DFT results

## Y<sub>4</sub>RuTe<sub>3</sub> (space group Cmmm, #65), ruthenium-99 Mössbauer spectra
r2SCAN+rVV10 results
Ru Mössbauer isomer shift with respect to ruthenium metal: 0.39 mm/s
nuclear quadrupole coupling constant of ruthenium: 1.52 mm/s
V<sub>zz</sub>(Ru): 19.6 ×10²¹ V/m²
quadrupole asymmetry parameter for ruthenium: 0.29

## LuRuH<sub>4</sub> (space group Ama2, #40), ruthenium-99 Mössbauer spectra
r2SCAN results
Ru Mössbauer isomer shift with respect to ruthenium metal: -0.30 mm/s
nuclear quadrupole coupling constant of ruthenium: 0.19 mm/s
V<sub>zz</sub>(Ru): 2.51 ×10²¹ V/m²
quadrupole asymmetry parameter for ruthenium: 0.03

## NbRuRhGa (space group I-4m2, #119), ruthenium-99 Mössbauer spectra
r2SCAN results
Ru Mössbauer isomer shift with respect to ruthenium metal: -0.31 mm/s
nuclear quadrupole coupling constant of ruthenium: 0.21 mm/s
V<sub>zz</sub>(Ru): 2.70 ×10²¹ V/m²
quadrupole asymmetry parameter for ruthenium: 0.00

## BaRu(BO3)2 (space group R-3c), 99Ru Mössbauer spectrum
r2SCAN results
Ru Mössbauer isomer shift with respect to ruthenium metal: -0.30 mm/s
nuclear quadrupole coupling constant of ruthenium: -1.63 mm/s
V<sub>zz</sub>(Ru): -21.0 ×10²¹ V/m²
quadrupole asymmetry parameter for ruthenium: 0.00